compound	symmetry	system	method	surface energy γ [J/m2]
MgZr3N4	I4/mmm	(001) surface	r2SCAN+rVV10	1.7